Sr4Zn3F14 (P-62m), holes / r2SCAN + spin-orbit coupling (remark: The holes are so heavy that they may hop rather than move in bands, which the calculation assumes) / thermoelectric power (TEP) at 900 K with doping of 1e+18 per cubic centimetre: 865 μV K⁻¹ / thermoelectric power (TEP) at 900 K with doping of 1e+19 per cubic centimetre: 667 μV K⁻¹ / thermoelectric power (TEP) at 900 K with doping of 1e+20 per cubic centimetre: 468 μV K⁻¹ / thermoelectric power (TEP) at 900 K with doping of 1e+21 per cubic centimetre: 267 μV K⁻¹
monoclinic PdGeSe3 (No. 12), at 300 K / r2SCAN+rVV10 / median speed of heat-carrying phonons along the highest-κ direction: 2.1 km/s / median τ of heat-carrying phonons along the κ_max direction: 14 ps
trigonal ZnCdSe2 (No. 156) / r2SCAN+rVV10 and r2SCAN / electron Fröhlich parameter α_e: 0.380 / conduction-band polaron binding energy: 11 meV / electron polaron effective mass: 0.12 m0 / hole Fröhlich coupling constant: 0.975 / E_b (hole polaron): 27 meV / hole effective mass including the polaron correction: 1.1 m0
tetragonal AlSrGeF (No. 129), electrons as charge carriers / r2SCAN + spin-orbit coupling (remark: The undoped crystal's own electrons and holes change the coefficient by 10 μV/K or more up to 10²⁰ per cm³ at 300 K, up to 10²⁰ at 600 K and up to 10²⁰ at 900 K, and the second set's often at heavier doping and lower temperature too. Those values, of which some even have their sign reversed, hang on the overlap, and on giving electrons and holes the same relaxation time. r2SCAN can close a real gap. HSE06 gives these bands no gap) / maximum S²σ/τ at 300 K: 5.5 ×10¹⁰ W/(m K² s) / maximum S²σ/τ at 600 K: 19 ×10¹⁰ W/(m K² s) / maximum S²σ/τ at 900 K: 35 ×10¹⁰ W/(m K² s)
Ba5SeS4 (Immm) / r2SCAN+rVV10 / lattice vibrational free energy at 50 K: 22 meV atom⁻¹ / lattice vibrational free energy at 100 K: 17 meV atom⁻¹ / lattice vibrational free energy at 200 K: -8 meV atom⁻¹ / lattice vibrational free energy at 298 K: -45 meV atom⁻¹ / lattice vibrational free energy at 600 K: -200 meV atom⁻¹ / lattice vibrational free energy at 1000 K: -467 meV atom⁻¹
monoclinic Ba4O3F2 (No. 12), electrons as charge carriers / r2SCAN + spin-orbit coupling / thermoelectric power (TEP) at 300 K with doping of 1e+18 per cubic centimetre: -516 μV K⁻¹ / thermoelectric power (TEP) at 300 K with doping of 1e+19 per cubic centimetre: -322 μV K⁻¹ / thermoelectric power (TEP) at 300 K with doping of 1e+20 per cubic centimetre: -150 μV K⁻¹ / thermoelectric power (TEP) at 300 K with doping of 1e+21 per cubic centimetre: -27 μV K⁻¹
rhombohedral NiTi3V2P6O24 (No. 146) / r2SCAN+U / square root of the c-axis mean-square displacement (MSD) of Ni at 298 K: 0.065 angstrom / rms displacement of Ni perpendicular to c at 298 K: 0.072 angstrom / square root of the c-axis mean-square displacement (MSD) of Ti at 298 K: 0.061 angstrom / rms displacement of Ti perpendicular to c at 298 K: 0.065 angstrom / square root of the c-axis mean-square displacement (MSD) of V at 298 K: 0.063 angstrom / rms displacement of V perpendicular to c at 298 K: 0.073 angstrom
β-RuP4 (P-1) / HSE06 + spin-orbit coupling / ratio of electrical conductivity to relaxation time at 900 K without doping: 8.3e-05 ×10¹⁸ per Ω m s
monoclinic Al2GaAs3 (No. 9), at 600 K / r2SCAN / intragrain lattice thermal conductivity along a for a grain size of 100 nm: 7.4 W/mK / grain-interior phonon thermal conductivity parallel to b at 100 nm grain size: 6.7 W/mK / c-axis κ_ph within one 100 nm crystallite: 7.5 W/mK
CsRb3Se2 (Pmc21) / r2SCAN+rVV10 / lattice vibrational free energy at 50 K: 11 meV atom⁻¹ / lattice vibrational free energy at 100 K: 0.0 meV atom⁻¹ / lattice vibrational free energy at 200 K: -37 meV atom⁻¹ / lattice vibrational free energy at 298 K: -87 meV atom⁻¹ / lattice vibrational free energy at 600 K: -283 meV atom⁻¹ / lattice vibrational free energy at 1000 K: -605 meV atom⁻¹
Nb2Se (C2/m) / r2SCAN / theoretical band gap E_g: 0.00 eV
rhombohedral Bi3Mg3La (No. 148), electrons as charge carriers / HSE06 + spin-orbit coupling / thermoelectric power (TEP) at 300 K with doping of 1e+18 per cubic centimetre: -616 μV K⁻¹ / thermoelectric power (TEP) at 300 K with doping of 1e+19 per cubic centimetre: -418 μV K⁻¹ / thermoelectric power (TEP) at 300 K with doping of 1e+20 per cubic centimetre: -225 μV K⁻¹ / thermoelectric power (TEP) at 300 K with doping of 1e+21 per cubic centimetre: -49 μV K⁻¹
GaTeCl (Pnnm), at 600 K / r2SCAN+rVV10 / median phonon MFP for thermal transport: 11 nm / median phonon group velocity (heat-carrying modes): 1.6 km/s / median relaxation time τ of the heat carriers: 5.4 ps
B1 AlN, holes / HSE06 + spin-orbit coupling / thermoelectric power (TEP) at 900 K with doping of 1e+18 per cubic centimetre: 778 μV K⁻¹ / thermoelectric power (TEP) at 900 K with doping of 1e+19 per cubic centimetre: 579 μV K⁻¹ / thermoelectric power (TEP) at 900 K with doping of 1e+20 per cubic centimetre: 382 μV K⁻¹ / thermoelectric power (TEP) at 900 K with doping of 1e+21 per cubic centimetre: 193 μV K⁻¹
monoclinic V2Sr2O7 (No. 12) / r2SCAN / hole Fröhlich coupling constant: 5.81 / average LO phonon energy: 54 meV
triclinic CrCu2Ba2F12 (No. 2) / PBEsol+U / electronic part of the relative permittivity (ε_el): 2.97 / ionic permittivity: 8.78 / index of refraction: 1.72 / birefringence magnitude: 0.069 / normal-incidence reflectivity from ε_∞: 0.070 / electronic part of the polarisability (α_el): 21.4 Å³ per formula unit
Sm3RuO7 (Amm2), at 300 K / r2SCAN / κ_lat (a axis): 3.4 W/mK / lattice thermal conductivity along [010]: 2.4 W/mK / lattice thermal conductivity along [001]: 1.8 W/mK
orthorhombic Al2Cs2Si3O10 (No. 43) / r2SCAN (remark: signs depend on the cell's orientation) / piezoelectric coefficient d15: 7.4 pC/N / piezoelectric coefficient d24: -9.2 pC/N / piezoelectric coefficient d31: -0.1 pC/N / piezoelectric coefficient d32: 0.5 pC/N / piezoelectric coefficient d33: 3.5 pC/N
η2-AlCu / r2SCAN / directionally averaged linear thermal expansion coefficient α_L at 100 K: 7.2 10⁻⁶/K / directionally averaged linear thermal expansion coefficient α_L at 200 K: 11.6 10⁻⁶/K / directionally averaged linear thermal expansion coefficient α_L at 300 K: 13.0 10⁻⁶/K / directionally averaged linear thermal expansion coefficient α_L at 400 K: 13.5 10⁻⁶/K / directionally averaged linear thermal expansion coefficient α_L at 500 K: 13.8 10⁻⁶/K / directionally averaged linear thermal expansion coefficient α_L at 700 K: 14.1 10⁻⁶/K; vs experiment: linear thermal expansion coefficient 11.9 10⁻⁶/K
triclinic Li4P4O8N4H4·4H2O (No. 2), holes / r2SCAN + spin-orbit coupling (remark: The holes are so heavy that they may hop rather than move in bands, which the calculation assumes) / thermoelectric power (TEP) at 300 K with doping of 1e+18 per cubic centimetre: 749 μV K⁻¹ / thermoelectric power (TEP) at 300 K with doping of 1e+19 per cubic centimetre: 550 μV K⁻¹ / thermoelectric power (TEP) at 300 K with doping of 1e+20 per cubic centimetre: 350 μV K⁻¹ / thermoelectric power (TEP) at 300 K with doping of 1e+21 per cubic centimetre: 139 μV K⁻¹
hexagonal Sn3Zr5Si (No. 193) / r2SCAN / upper limit of the phonon spectrum: 368 cm^-1 / mean phonon frequency: 167 cm^-1 / Debye temp. (from avg. phonon frequency): 320 K / largest phonon DOS gap: 64 cm^-1 / phonon zero-point energy E_ZP: 31.0 meV atom⁻¹ / specific heat c_v at 298 K: 0.251 kJ/(kg K)
monoclinic AgGeNbO5 (No. 15), holes / r2SCAN + spin-orbit coupling (remark: The holes are so heavy that they may hop rather than move in bands, which the calculation assumes) / thermoelectric power (TEP) at 300 K with doping of 1e+18 per cubic centimetre: 758 μV K⁻¹ / thermoelectric power (TEP) at 300 K with doping of 1e+19 per cubic centimetre: 560 μV K⁻¹ / thermoelectric power (TEP) at 300 K with doping of 1e+20 per cubic centimetre: 361 μV K⁻¹ / thermoelectric power (TEP) at 300 K with doping of 1e+21 per cubic centimetre: 164 μV K⁻¹
LiCaCoF6 (C2/c) / r2SCAN+U (remark: has imaginary modes; without LO-TO splitting) / highest Γ-point phonon frequency: 595 cm^-1
cubic Pd3YS4 (No. 223) / r2SCAN / plasma frequency ω_p: 2.5 eV / Fermi velocity v_F (rms): 0.28 ×10⁶ m/s / density of states at the Fermi level for both spins: 0.58 per eV per atom / λ: 0.61 / transport electron-phonon coupling constant: 0.68 / phonon energy ħω where cumulative λ_tr(ω) reaches λ_tr/2: 11 meV
cubic Zn3Hf3N (No. 227) / r2SCAN / average linear thermal expansion coefficient at 300 K: 10.1 10⁻⁶/K / average linear thermal expansion coefficient between 300 and 1000 K: 10.9 10⁻⁶/K / α_L (full QHA, 300 K): 10.6 10⁻⁶/K / electronic contribution to the CTE: 0.2 10⁻⁶/K / average Gruneisen parameter at 300 K: 1.75 / thermal pressure slope α_V·K_T at 300 K: 4.4 MPa/K
monoclinic Ti2La2O5Se2 (No. 12) / r2SCAN / frequency ω of the strongest infrared-active mode: 867 cm^-1 / integrated molar absorption coefficient of the strongest IR band: 6079 km/mol / total infrared intensity: 20243 km/mol / highest infrared-active longitudinal optical mode frequency: 1014 cm^-1
DyRhIn5 (P4/mmm) / r2SCAN / plasma frequency ω_p: 4.9 eV / Fermi velocity v_F (rms): 0.82 ×10⁶ m/s / density of states at the Fermi level for both spins: 0.31 per eV per atom / λ: 0.31 / transport electron-phonon coupling constant: 0.31 / phonon energy ħω where cumulative λ_tr(ω) reaches λ_tr/2: 11 meV
BaRhSbO6 (P312), at 300 K / r2SCAN / median speed of heat-carrying phonons along the highest-κ direction: 1.9 km/s / median τ of heat-carrying phonons along the κ_max direction: 9.0 ps
orthorhombic YbPrSe3 (No. 63), at 600 K / r2SCAN+rVV10 / κ_lat (a axis): 1.6 W/mK / lattice thermal conductivity along [010]: 0.78 W/mK / lattice thermal conductivity along [001]: 0.82 W/mK
monoclinic BaAs2P (No. 12) / r2SCAN+rVV10 / P a-axis RMS displacement at 298 K: 0.100 angstrom / r.m.s. amplitude of vibration of phosphorus parallel to the b axis at 298 K: 0.103 angstrom / square root of the c-axis mean-square displacement (MSD) of P at 298 K: 0.102 angstrom
Bi2CoSnO6 (P21/c) / r2SCAN+U (remark: without LO-TO splitting) / highest Γ-point phonon frequency: 599 cm^-1
FeGeF6 (P-1) / r2SCAN+U / Ge–F nearest-neighbor distance: 1.79 angstrom / Fe–F nearest-neighbor distance: 2.04 angstrom